Computed values

transition-state theory on rev-vdW-DF2//r2SCAN+rVV10 run on bare Ru(0001), reaction [C3H8N]* + Hf(NMe2)4 → NMe2* + [C3H8N]Hf(NMe2)3* (Hf(NMe2)4 = tetrakis(dimethylamido)hafnium) at a full inhibitor layer of trimethylamine (bound by NMe3 → C3H8N* + ½ H2; 3.2 per nm²), 1.57 nm² cell, gas at 10 Pa (remark: not checked against measurements; from a constrained structure, not a true saddle; the true top may be higher; with estimated vibrations) finished: common logarithm of the forward reaction rate coefficient (per second, from the adsorbed state) at 250 °C = -4.5
rev-vdW-DF2 run on NiCl₂ on the mixed aluminum/nickel-terminated NiAl (110) surface (remark: this method missed its lab check on binding energies) finished: free energy of adsorption with harmonic vibrational contributions at 200 °C and 10 Pa = -1.83 eV, free energy of adsorption with harmonic vibrational contributions at 300 °C and 10 Pa = -1.58 eV, free energy of adsorption with harmonic vibrational contributions at 400 °C and 10 Pa = -1.32 eV
r2SCAN+rVV10 run on monoclinic P21/c ZrO₂ co-doped with La (6.25%) and Ta (6.25%) on the cation sublattice, clamped to the polar phase's (001) plane at 0% biaxial strain, in its own lowest orientation, one quasi-random Zr28La2Ta2O64 cell finished: effective coordination number of lanthanum = 6.7, average bond length of La = 2.355 angstrom, effective coordination number of zirconium = 6.7, average bond length of Zr = 2.143 angstrom, effective coordination number of tantalum = 6.5, average bond length of Ta = 2.045 angstrom
transition-state theory on rev-vdW-DF2//r2SCAN+rVV10 run on otherwise unpassivated AlN(101̄0) surface, reaction H* + H* → H2(g) (recombinative desorption) at two top atoms that surface each other across a trough (Al-H and N-H), 1.23 nm² cell (remark: r2SCAN+rVV10 missed its lab check on barriers; the products lie above the transition state) finished: base-10 logarithm of the barrier-crossing rate constant in s⁻¹ at 1100 °C = 9.3, base-10 logarithm of the barrier-crossing rate constant in s⁻¹ at 1350 °C = 9.9, base-10 logarithm of the barrier-crossing rate constant in s⁻¹ at 1600 °C = 10.3
LAK on r2SCAN geometries run on amorphous In-Zn oxide (In:Zn = 1:2), In atom (neighbours O at 2.08, 2.09, 2.11, 2.17 and 2.20 Å; nearest metal Zn at 3.05 Å; 4.82 Å from the defect) at an O vacancy (charge +1; the missing O was bonded to 2 In and 2 Zn; nearest metals In at 2.0 Å, Zn at 2.3 Å, Zn at 2.5 Å, In at 2.7 Å and Zn at 3.2 Å) (remark: a learned potential made the glass; it may ionize in a larger cell; this form is never the stable one in HSE06) finished: s-orbital spin population in the atom's PAW sphere = 0.001 electrons, np↑ − np↓ within the atomic PAW sphere = 0.001 electrons, net spin of d character in the atom's projector augmented-wave sphere = 0.001 electrons
r2SCAN+rVV10//rev-vdW-DF2 run on the reaction BN* → B* + N* on Si-terminated TaSi2(10-12) (remark: the same calculation in rev-vdW-DF2 missed its lab check) finished: activation energy from the adsorbed reactant = 0.92 eV
DFT-HSE06 run on wurtzite GaN co-doped with Mg (8.33% of cation sites) and Ta (4.17% of cation sites), stress-free, one quasi-random Ga42Mg4Ta2N48 cell (remark: the same calculation in r2SCAN+rVV10 missed its lab check) finished: εxx^∞ (x ⊥ c) = 5.13, electronic contribution-only relative permittivity ε∞,33, 3 ∥ c = 5.28
DFT-r2SCAN run on elemental silicon-I, Sb substitutional next to a N interstitial (Sb_Si–Nᵢ), charge +2 (remark: such values missed their lab check; one k-point can split like atoms by about 0.3 eV; the frozen core may make Si's shifts 10 to 20% too large) finished: Si 2p binding energy shift relative to defect-free bulk in the initial-state approximation (single atom 3.7 Å from the defect centre) = 1.21 eV, Si 2p binding energy shift relative to defect-free bulk in the initial-state approximation (single atom 4.1 Å from the defect centre) = 0.98 eV, initial-state Si 2p core-level binding-energy shift relative to the perfect crystal, averaged over 2 atoms 4.5 Å from the defect center = 0.41 eV, initial-state Si 2p core-level binding-energy shift relative to the perfect crystal, averaged over 2 atoms 4.8 Å from the defect center = 0.34 eV, Si 2p binding energy shift relative to defect-free bulk in the initial-state approximation (single atom 5.4 Å from the defect centre) = 0.72 eV
PBEsol + non-self-consistent spin-orbit coupling on rescaled r2SCAN geometries run on gold in Fm3̄m, cubic (remark: not checked against measurements) finished: bulk ballistic G/A along [110] (T = 300 K) = 0.917 ×10¹⁵ S/m²
r2SCAN on r2SCAN+rVV10 geometries run on gaseous triisopropoxoaluminium (Al(OiPr)3), Al atom (bonded to 3 O), isolated molecule finished: ground-state Bader charge of Al = 2.44 e, Bader charge on Al in the core-hole state, including the charge of the hole = 2.81 e
PBE0-D3(BJ)//ωB97X-D3(BJ) run on gas-phase electron-impact dissociative ionization IrF₂(NH₂) + e⁻ → F⁺ + IrF(NH₂) + 2e⁻ (remark: not checked against measurements; a ground state's spin is unsure) finished: thermochemical reaction threshold ΔE(0 K) = 21.20 eV
ωB97M-V//r2SCAN+rVV10 run on 4H-SiC(0001̄) with bilayer-height steps and H termination away from the reaction site, reaction SiH2(g) → SiH2* (addition to dangling bonds; the Si atom bridges the two sites) at two neighbouring atoms of a step's edge (bare Si and bare Si), 2.62 nm² cell (remark: r2SCAN+rVV10 missed its lab check on barriers; a spin crossing wasn't calculated; a structure isn't fully relaxed; its electronic state is in doubt; the saddle may be that of another motion) finished: apparent activation energy (TS relative to the separated reactants) = -2.51 eV
RPBE//rev-vdW-DF2 run on cyclo[C(O)CH₂CHCHCHCH₂CH₂CH]_ad + O_ad → cyclo[C(O)CH₂CHCHCHCHCH₂CH]_ad + OH_ad on the (111) surface of Cu finished: activation energy Ea (reference: reactants adsorbed separately) = 0.55 eV
r2SCAN+rVV10 run on layered hexagonal phase of Al₀.₈₃Sc₀.₁₇N with an indium cation fraction of 2.08%, constrained to stay flat, stress-free, one quasi-random Al39Sc8InN48 cell finished: mean Al charge state from Bader partitioning, positive for electron loss = 2.52 e, mean In charge state from Bader partitioning, positive for electron loss = 1.66 e, mean Sc charge state from Bader partitioning, positive for electron loss = 1.88 e, mean N charge state from Bader partitioning, positive for electron loss = -2.39 e
RPBE//rev-vdW-DF2 run on COH(a) → CO(a) + H(a) on the Si-terminated (112) face of the tetragonal polymorph of MoSi₂ finished: activation energy from the adsorbed reactant = 0.88 eV
RPBE ΔSCF on r2SCAN+rVV10 geometries run on clean RuAl(110) surface, C atom (bonded to 3 H and C; one of 2 alike) of intact adsorbed tricarbonyl(2,3-dimethylbutadiene)ruthenium, coverage 1.00 per nm² (remark: not checked against measurements; at best metastable, as a reacted form is lower; the hole is probably overscreened in this small cell; a charge-transfer final state, so the main line may lie higher) finished: core-level C 1s binding-energy shift (relative to C bonded to 3 H and C in gaseous Ru(dmbd)(CO)3, after adding the adsorbate-free surface's work function) = -1.39 eV